Simulation summary

| Compound | System | Functional | Remark | Intrinsic-atomic-orbital (IAO) charge of N (ground state) [e] |
|---|---|---|---|---|
| Al₀.₂₅Ga₀.₇₅N capped with Si₃N₄ on its polar surfaces | N atom (bonded to 3 Si at 1.73 to 1.80 Å; 1.8 Å from the defect's centre; 1.7 Å into the amorphous Si3N4 from the interface at the N face (000-1) of Al0.25Ga0.75N) at a Si dangling bond (backed by three N) (charge +1; 0.6 Å into the amorphous Si3N4 from the interface at the N face (000-1) of Al0.25Ga0.75N) in a stack | HSE06 hybrid DFT | one small model of the interface | -1.07 |